We ran DD-RSH-CAM with spin-orbit coupling on cubic ordered In0.75Al0.25As (space group P-43m) and found that its theoretical excess of the least direct gap over the band gap by DD-RSH-CAM is 0.00 eV.